{"compound": "formation of cyclo[C(CH)CHCHCHCH]* and H* from cyclo[C(CH2)CHCHCHCH]* on the Ru(0001) facet", "method": "RPBE//rev-vdW-DF2", "remark": "not checked against measurements", "ΔE of reaction with adsorbates at infinite separation [eV]": 0.31}
{"compound": "dissociation of adsorbed H2 into 2 adsorbed H atoms on Mo(110) at a Br precoverage of 3.6 nm⁻²", "system": "slab area 1.12 × 10⁻¹⁴ cm² per cell", "method": "optB88-vdW//rev-vdW-DF2", "remark": "not checked against measurements", "ΔE of reaction with adsorbates at infinite separation [eV]": -0.94}
{"compound": "a-SiO2 with an OH site density of 4.1 sites/nm²", "system": "reaction OH* + nPrCOOH → C4H7O2* + H2O (nPrCOOH = butanoic acid), 1.45 nm² of surface per supercell", "method": "HSE06-D3(BJ)//r2SCAN+rVV10", "remark": "not checked against measurements; one patch of a glass that a learned potential made; the slab has a lower form", "ΔE, separated reactants → adsorbed products [eV]": -0.73, "ΔE, separated reactants → separated products [eV]": -0.11, "product desorption energy [eV]": 0.62}